PH₃/F-covered GaN(0001), 3 F per 4 top Ga, adsorbed without dissociation, 0.95/nm²
functional: HSE06-D3//r2SCAN+rVV10
remark: not checked against measurements; the slab has an unscreened polarization field; a bond of the surface opens
adsorption energy E_ads (negative = exothermic): -2.01 eV

reactant complex of the gas-phase oxidative addition Rh(Me-amd)(CO) + CH3CH2I → Rh(Me-amd)(C2H5)I(CO), singlet; Me-amd: N,N'-dimethylacetamidinate
functional: r2SCAN-D4//ωB97X-D3(BJ)
remark: not checked against measurements
enthalpy at 298 K with respect to the infinitely separated reactants: -119.6 kJ/mol

zinc selenide (space group F4̄3m), In substituting for Zn at the Zn core of a 30° Shockley partial, Burgers vector 1/6⟨112⟩, line along ⟨110⟩, glide plane (111), core structure: glide set, unreconstructed, one defect per 16.0 Å of line
functional: HSE06 on r2SCAN geometries
remark: the same calculation in r2SCAN missed its lab check in Si; includes the potential of a charged line, which depends on the cell
dislocation binding energy for a Fermi level 0.62 eV above the valence band maximum, positive if attractive: -0.27 eV
dislocation binding energy for a Fermi level 2 eV above the valence band maximum, positive if attractive: 1.34 eV

zinc-blende gallium phosphide, point defect Hᵢ, spin-polarized, total moment 1 μB at charge state 0 and 0 μB at charge state -1, not the lowest-energy structure but a metastable one at charge state 0
functional: DFT-HSE06
remark: one charge is never the lowest (negative U)
(0/-1) level relative to the valence band maximum: 0.73 eV
(0/-1) level's depth below the conduction band minimum: 1.53 eV